Computed values

Task: estimate the mBEEF result for Hf substituting for V (next to 8 V) in V8Rh [I4/mmm] (1 in 24).
Answer: density of electronic states g(E) within roughly 0.4 eV on either side of the Fermi level 1.121 states/eV per atom

Q: What does DD-RSH-CAM give for a Te-on-S substitution (site 1 of 4) in ordered In$_{0.75}$Ga$_{0.25}$S [P2/m] (1-in-16 replacement)?
A: The theoretical largest energy gap near the Fermi level is 2.171 eV and the theoretical HOMO-LUMO gap is 2.171 eV.

Q: What does GGA-PBEsol give for an Y-on-La substitution (15-fold site) in La$_{4}$Pd$_{2}$Sn$_{5}$ [C2/m] (1-in-12 replacement)?
A: The substitution energy is 0.24 eV.

Q: What does DFT-LDA give for a neutral Ge interstitial in Ge$_{2}$Si$_{9}$C [Cm] (36 atoms per supercell)?
A: The theoretical HOMO-LUMO gap is 0.045 eV.

Task: estimate the GGA-PBEsol result for Fe2Co4CGe2 [I4/mmm].
Answer: unit-cell edge length a 5.037 Å, lattice parameter c 7.254 Å, density 9.109 g cm⁻³, nearest-neighbor distance averaged over all atoms 1.991 Å and closest atom–atom distance 1.839 Å

Task: estimate the GGA-PBEsol result for a (101) slab of Mn$_{2}$FeAl$_{3}$ [P4/mmm] (10.8 Å slab).
Answer: specific surface energy 2.42 J/m²

Task: estimate the HSE06 hybrid DFT result for a P-on-Te substitution in CuCo$_{2}$Te$_{4}$ [I4$_{1}$/amd] (1-in-16 replacement).
Answer: substitution energy 0.95 eV

Task: estimate the AM05 result for a neutral Ga vacancy (site 3 of 3) in Ga$_{3}$Al$_{2}$N$_{4}$P [Cm] (30 atoms per supercell).
Answer: net magnetic moment of the simulation cell (spin only) 0.999 μB

Task: estimate the GGA-PBEsol result for MgZn$_{2}$Al$_{3}$Sb$_{3}$Te$_{3}$ [Cm].
Answer: reciprocal of the direction-averaged inverse hole effective mass 0.196 mₑ, Voigt–Reuss–Hill shear modulus 23.37 GPa, modulus of elasticity (Hill average) 60.47 GPa, largest normal-mode wavenumber at the simulation cell's Brillouin-zone center 313.6 cm^-1, energy relative to the composition-weighted average of ZnAlSbTe and MgAlSbTe in their R3m forms 1.489 meV/atom and polycrystalline Poisson's ratio ν (Hill average) 0.294

Task: estimate the GGA-PBEsol result for a neutral Ru-on-Nb antisite defect in NbRuFePt [Pmmm] (32 atoms per supercell).
Answer: density of electronic states g(E) within roughly 0.4 eV on either side of the Fermi level 0.927 states/eV per atom, spin polarization around the Fermi energy -9.93 %, net magnetic moment of the simulation cell (spin only) 13.98 μB and largest atomic spin magnetic moment 2.027 μB

Q: What does r2SCAN meta-GGA give for Fe2PtNi5 [Pbam]?
A: The atomic volume is 11.6 A^3/atom.

Task: estimate the GGA-PBEsol result for La2MnCo3As4 [P-4m2] (remark: not the ground state).
Answer: density of electronic states g(E) within roughly 0.4 eV on either side of the Fermi level 0.689 states/eV per atom, spin polarization around the Fermi energy 0.40 % and largest atomic spin magnetic moment 2.923 μB

Q: What does r²SCAN+SOC give for Zr5ScNbRh5 [P1] (far pair) (remark: doubtful: it includes the strain energy of another functional's geometry)?
A: The pair interaction energy (negative = attractive) is -0.123 eV.

Task: estimate the PBEsol+DMFT result for a neutral Co-on-Ge antisite defect in SrCo$_{2}$GeN [Cmcm] (30 atoms per supercell).
Answer: maximum dynamically screened moment of a d shell in the paramagnetic state 1.436 μB and highest instantaneous on-site magnetic moment of the d electrons 1.802 μB

Task: estimate the GGA-PBEsol result for a neutral Mn vacancy (site 2 of 2) in MgMn$_{2}$P$_{2}$O$_{8}$F$_{2}$ [P$\bar{1}$] (30 atoms per supercell).
Answer: net magnetic moment of the simulation cell (spin only) 3 μB and largest atomic spin magnetic moment 3.089 μB

Q: What does HISS give for a (100) slab of ordered In$_{0.4}$Ga$_{0.6}$As$_{0.4}$Sb$_{0.6}$ [Imm2] (6.5 Å slab) (remark: doubtful: it includes the strain energy of another functional's geometry)?
A: The specific surface energy is 0.61 J/m².

Task: estimate the r2SCAN meta-GGA result for the (110) surface of W2Mo3 [I4/mmm] (6.7 Å film).
Answer: nearest-neighbor distance averaged over all atoms 2.666 Å, film thickness (nucleus to nucleus) 4.341 Å and closest atom–atom distance 2.653 Å

Q: What does optPBE-vdW give for a neutral Zn-on-Ga antisite defect in Sc$_{3}$Zn$_{2}$Ga [P$\bar{3}$m1] (pure-element reservoirs, 36-atom supercell) (remark: doubtful: it includes the strain energy of another functional's geometry)?
A: The E$_{form}$ is 0.52 eV.

Q: What does GGA-PBEsol give for a (100) slab of YCo$_{2}$Si$_{2}$ [I4/mmm] (3.8 Å slab)?
A: The density of electronic states g(E) within roughly 0.2 eV on either side of the Fermi level is 0.944 states/eV per atom.

Task: estimate the r²SCAN+SOC result for a (001) slab of Au$_{4}$Si [C222$_{1}$] (11.7 Å slab).
Answer: density of electronic states g(E) within roughly 0.2 eV on either side of the Fermi level 0.301 states/eV per atom

Q: What does HSE06 hybrid DFT give for a neutral Zr-on-Sr antisite in Sr2Ag2ZrS5 [C2/m] (30-atom cell, from the pure elements) (remark: doubtful: it includes the strain energy of another functional's geometry)?
A: The E$_{form}$ is 2.33 eV.

Q: What does HSE06+D3(BJ) give for a sheet of ThNAt [P4/nmm] (1 layer)?
A: The conduction band minimum below the vacuum level is 2.46 eV.

Task: estimate the r2SCAN meta-GGA result for a Co-on-Nb substitution in tetragonal potassium metaniobate (with 16.7% cobalt).
Answer: net magnetic moment of the simulation cell (spin only) 2 μB and largest atomic spin magnetic moment 1.234 μB

Q: What does HISS give for CsAuS [Cmcm]?
A: The theoretical band gap is 3.06 eV.

Task: estimate the GGA-PBEsol result for a Zr-on-La substitution (20-fold site) in LaPt$_{2}$Ni [C2/m] (1-in-9 replacement).
Answer: unit-cell edge length a 9.275 Å, b-axis length 5.355 Å, lattice parameter c 8.948 Å, average distance from the dopant site to its 20 nearest neighbors 3.240 Å and per-atom volume change ΔV/V$_{0}$ -0.945 %

Task: estimate the DFT-LDA result for ordered ZrNBr$_{0.25}$Cl$_{0.25}$I$_{0.5}$ [Fmm2] (remark: doubtful: it includes the strain energy of another functional's geometry).
Answer: formation energy per atom -2.19 eV atom⁻¹

Q: What does r²SCAN+rVV10 give for a neutral Au-on-In antisite defect in CrAu$_{6}$In [P4/mmm] (pure-element reservoirs, 32-atom supercell) (remark: not the ground state)?
A: The E$_{form}$ is 0.38 eV.

Q: What does HISS give for a neutral Ag-on-Cu antisite in LaAgCuGe2 [I-4m2] (25-atom cell)?
A: The density of electronic states g(E) within roughly 0.4 eV on either side of the Fermi level is 0.210 states/eV per atom.

Q: What does r2SCAN meta-GGA give for a (10$\bar{1}$0) slab of HfPo [P6$_{3}$/mmc] (12.8 Å slab) (remark: doubtful: the cells may differ in a second way, such as a distortion that only some of them made, so their differences needn't come from the stated change)?
A: The E$_{vac}$ − E$_{F}$ is 3.61 eV.

Q: What does HSE06 hybrid DFT give for ordered Hf$_{2}$Sn$_{0.5}$Ge$_{0.5}$ [P4/mcc] (remark: doubtful: it includes the strain energy of another functional's geometry)?
A: The formation energy per atom is -0.55 eV atom⁻¹.

Task: estimate the HSE06 hybrid DFT result for a Hf-on-Mn substitution (next to 4 Co and 4 Mn) in Mn$_{2}$CoAl [F$\bar{4}$3m] (1-in-16 replacement) (remark: doubtful: the moment doesn't fit the electron count, so bands are partly filled on this k-mesh).
Answer: theoretical HOMO-LUMO gap 0.000 eV, net magnetic moment of the simulation cell (spin only) 62.25 μB and largest atomic spin magnetic moment 3.809 μB

Task: estimate the HISS+SOC result for the (010) surface of K2PdS2 [Cmc21] (22.9 Å film).
Answer: ionisation energy 4.11 eV